First-principles data

compound  symmetry  case  theory  remark  result  experimental value
t-zirconium(IV) oxide  -  (100) face, 7.2 Å thick film  RPBE  -  electron affinity (EA) 2.54 eV  ZrO2 (phase not stated): electron affinity = 2.07 eV
RuCuAl4  I422  (100) surface, 8.9 Å film  PET-MAD-S 1.6 (machine-learned potential)  -  surface energy 2.00 J m⁻²  -
TiMo6 intermetallic  No. 2  neutral carbon interstitial defect, simulation box of 28 atoms  r2SCAN+D3(BJ)-ATM  -  D(E) averaged from about 0.4 eV below to about 0.4 eV above E_F 0.577 states/eV per atom  -
LaCoCuSi2  I-4m2  Zn substituting for Co, 1 in 5  LDA  doubtful: it includes the strain energy of another functional's geometry  substitutional energy -0.15 eV  -
tungsten diarsenide  No. 12  (100) face, 4.0 Å thick film  PBEsol  -  surface energy 1.41 J m⁻²  -
magnesium cadmium oxide (Mg3CdO4)  No. 221  -  PBE  -  bulk modulus 143 GPa  -
WN  P63mc  (10-10) surface, 5.1 Å film  rev-vdW-DF2  -  work function φ 5.23 eV  WN (phase not stated): work function = 5 eV
211 MAX phase Ti2AlC  -  neutral aluminum antisite on the carbon site, simulation box of 32 atoms  PBE  -  mean radial shift ⟨Δr⟩ of the defect's first neighbours (negative if inward) 0.255 Å; maximum change in position of a host atom 0.256 Å  -